First-principles data

| compound | space group | case | theory | remark | result |
|---|---|---|---|---|---|
| a-SiO2 (4.1 OH/nm²) | - | reaction (O)2SiHCl* + H2O → (O)2SiH(OH)* + HCl (co-reactant's ligand exchange; following O-H* + SiHCl3 → O-SiHCl2* + HCl and then O-H* + O-SiHCl2* → (O)2SiHCl* + HCl; the grafted Si is bonded to two O of the surface), simulation cell of area 1.45 nm² | transition-state theory on RPBE//r²SCAN+rVV10 | r2SCAN+rVV10 missed its lab check on barriers; one patch of a glass that a learned potential made; the saddle may be that of another motion | common logarithm of the reaction rate in s⁻¹ per open site under 1 Torr of reactant gas at 100 °C -10.4; common logarithm of the reaction rate in s⁻¹ per open site under 1 Torr of reactant gas at 200 °C -8.1; common logarithm of the reaction rate in s⁻¹ per open site under 1 Torr of reactant gas at 300 °C -6.5; common logarithm of the reaction rate in s⁻¹ per open site under 1 Torr of reactant gas at 400 °C -5.4; log10 surface reaction rate constant (s⁻¹, from the adsorbed state, 100 °C) -3.6; log10 surface reaction rate constant (s⁻¹, from the adsorbed state, 200 °C) -0.7 |
| sapphire (Al2O3) | - | rhenium dopant on an aluminum site (Re_Al), charge -1, spin 1/2, about C1 symmetry, nucleus: O with 3 Al at 1.79 to 1.94 Å and 1 Re at 2.08 Å, 2.08 Å from the atom with the most spin | DD-PBE0 on HSE06 geometries | - | ¹⁷O isotropic hyperfine coupling constant 2.38 MHz; axial component of the ¹⁷O hyperfine tensor, (A∥ − A_iso)/2 -5.34 MHz; ¹⁷O nuclear quadrupole coupling e²Qq/h 2.54 MHz; spin density integrated over the atom's Voronoi cell 0.048 electrons |
| Ru | P63/mmc | interstitial N paired with Si substituting for Ru, 96-site cell, d_pair = 3.39 Å, 3 host neighbors in common, CN(N–Ru) = 6 | DFT-r2SCAN | - | relaxation volume change ΔV_rel on pairing -0.2 Å³; maximum displacement d_max of the host atoms 0.14 Å; q_Bader(Si) 0.36 e; closest Si-Ru contact 2.59 Å; off-centre shift of silicon relative to its lattice site 0.08 Å; q_Bader(N) -1.09 e |
| fluorinated β-Ga2O3 (010) surface with an F coverage of 11.6 nm⁻² | - | ligand transfer F* + PCl3 → Cl* + PFCl2, which hands Cl to a top Ga atom (originally bonded to 3 F and 2 O), cell area 1.37 nm² | rev-vdW-DF2//r²SCAN+rVV10 | not checked against measurements; the surface is metastable, as it has a lower form | ΔE_min of the bound states found relative to the separated reactants -1.16 eV; reaction energy from the most strongly bound state found to the separated products 0.53 eV |
| ScAl | Pm-3m | V migration by the vacancy mechanism, on Al's site, paired with a vacancy of Al, rich limits set by the pure elements or spontaneous vacancies, ignoring other compounds | DFT-r2SCAN | this method missed its lab check; the whole cell distorts, so it may depend on the cell's size; an upper bound; diffusion in real samples may be far faster | diffusion activation energy at the equilibrium vacancy concentration under Sc-rich conditions 3.43 eV; diffusion activation energy at the equilibrium vacancy concentration under Al-rich conditions 4.42 eV |
| uncovered (110) face of molybdenum | - | band of the rock of CH3 bonded to Mo and Si (the 3rd highest in wavenumber of 3 such; one mode per cell) at the reacting site after the step SiMe3(NMe2) → SiMe3* + NMe2*, simulation cell of 1.1 nm² | DFT-PBEsol | not checked against measurements; the product may have lower forms | IR intensity per cell with the field normal to the surface 0.0 km/mol |
| rock-salt MgO | - | sodium dopant on a magnesium site next to a sodium dopant on a magnesium site (Na_Mg–Na_Mg), charge 0, spin 1, about D2h symmetry, nucleus: O with 4 Mg at 2.05 to 2.19 Å and 2 Na at 2.30 Å, with the most spin, mean of 2 alike | DD-PBE0 on HSE06 geometries | HSE06, which gave the structure, may spread the hole too far | ¹⁷O isotropic hyperfine coupling constant -19.4 MHz; axial component of the ¹⁷O hyperfine tensor, (A∥ − A_iso)/2 -55.8 MHz; ¹⁷O nuclear quadrupole coupling e²Qq/h -14.5 MHz; spin density integrated over the atom's Voronoi cell 0.736 electrons |
| amorphous mixed oxide of indium, gallium and zinc in the atomic proportions 2:1:3 | - | Zn atom (bonded to 4 O at 1.89 to 2.09 Å), pristine structure from quench run 7 | r²SCAN with semicore states | such values missed their lab check; a learned potential made the glass; the sign means little, as η is near 1 | ⁶⁷Zn NMR quadrupolar coupling parameter C_Q 22.6 MHz |
| amorphous In-Ga-Zn oxide (In:Ga:Zn = 1:3:6) | - | O atom (bonded to 2 Ga and 1 Zn; 2.73 Å from the defect) at interstitial H (charge -1; as H on metal; nearest metals Zn at 1.7 Å, Ga at 1.9 Å, Zn at 2.1 Å, Ga at 2.4 Å and Zn at 2.9 Å) | LAK on r²SCAN geometries | such values missed their lab check; a learned potential made the glass; usually not the lowest form at this charge | ¹⁷O NMR quadrupolar coupling parameter C_Q 5.15 MHz |
| lone molybdenum atom on cobalt (0001) carrying 25% of a monolayer of carbon | - | - | RPBE | the adatom is metastable, as it's lower once it enters or rearranges the surface; the added element's arrangement is assumed | vertical distance above the outermost atom of the clean surface, at the minimum-energy site 1.05 Å; abs(ms) of the adatom from Hirshfeld partitioning, lowest-energy adsorption site 0.46 Bohr magnetons |
| Ag | Fm-3m | substitutional In-Mn pair (both on Ag sites), 108-site supercell, pair separation 4.11 Å, lattice-site separation 4.11 Å, 4 common host neighbors | DFT-r2SCAN | this method missed its lab check on indium's pairs in Cu and Ag | binding energy (positive for attraction) 0.001 eV |
| amorphous Ga-Zn oxide (Ga:Zn = 2:1) | - | Ga atom (neighbours O at 1.82, 1.83, 1.88 and 1.89 Å; nearest metal Zn at 2.85 Å; 3.8 Å from the defect) at interstitial H (charge +1; as a hydroxyl; nearest metals Ga at 2.3 Å, Zn at 2.6 Å, Zn at 2.6 Å, Ga at 3.0 Å and Zn at 3.3 Å) | LAK ΔSCF on r²SCAN geometries | not checked against measurements; a learned potential made the glass; without the cell's charged background, about 0.2 eV higher per unit of positive charge | XPS chemical shift ΔEb of the Ga 2p level relative to its mean in the defect-free film 0.31 eV |
| bare cubic TaN(100), distorted | - | surface Ta atom (bonded to 4 N, and to O and C of the adsorbate; 0.5 Å below the adsorbate-free surface's top heavy atom; one of 2 alike) beside intact adsorbed CO2, coverage 0.65 per nm² | r²SCAN ΔSCF on r²SCAN+rVV10 geometries | its lab check passed, but had no case like this; the thin slab distorts; the surface is metastable, as it has a lower form; the slab is probably too thin, so it may be 0.4 eV off; its calibration, in a metal, may not carry over; a bond of the surface opens | Ta 4f7/2 core-level binding energy (CLBE, Fermi-level reference, aligned to one measured peak) 23.88 eV |
| a-In-Zn-O (cation ratio In:Zn = 1:5) | - | O atom (bonded to 4 Zn; 3.93 Å from the defect) at interstitial H (charge -1; as a hydroxyl; nearest metals Zn at 2.4 Å, Zn at 2.6 Å, Zn at 2.7 Å, Zn at 2.9 Å and Zn at 3.0 Å) | DFT-r2SCAN | not checked against measurements; a learned potential made the glass; it may ionize in a larger cell; metals trap two of the electrons, and in HSE06 such forms are almost never as stable as charge +1; without the cell's charged background, about 0.2 eV higher per unit of positive charge; with the core hole its sign may differ | initial-state contribution to the O 1s binding energy shift from the average over O atoms in the defect-free film -0.12 eV; initial-state O 1s core-level binding energy shift relative to the same atom in the defect-free structure -0.09 eV |
| dissociation of adsorbed WBr5 into adsorbed WBr4 and Br on I-covered, Si-terminated tetragonal WSi2(112) (5.6 I nm⁻²) | - | A = 1.24 nm² | r²SCAN+rVV10//rev-vdW-DF2 | the same calculation in rev-vdW-DF2 missed its lab check on clean surfaces' barriers; the surface itself rearranges; the layer has a lower arrangement that the search missed; the layer rearranges into a higher form than its reference, and a lower one may exist; may include a further rebuilding of the surface | energy barrier for the surface reaction from the adsorbed initial state 0.23 eV |
| amorphous In-Ga-Zn oxide (In:Ga:Zn = 5:1:6) | - | O atom (neighbours In at 2.09 Å (which has 6 O), In at 2.10 Å (6 O), In at 2.23 Å (6 O)), defect-free, quenched sample 6, 1 eV broadening, energy scale calibrated to ZnO's measured peak | r²SCAN with a full core hole | such values missed their lab check; a learned potential made the glass | E_onset (O K-edge, σ = 0.25 Mb) 531.07 eV; O K-edge XAS intensity-weighted average energy (IWAE, 528–548 eV) 538.19 eV; O K-edge XAS peak position (1st of 4 peaks) 532.8 eV; photon energy of O K-edge absorption peak 2 of 4 536.3 eV; oxygen K-edge NEXAFS peak position (3rd peak out of 4) 538.6 eV; O K-edge NEXAFS peak position (4th of 4) 545.3 eV |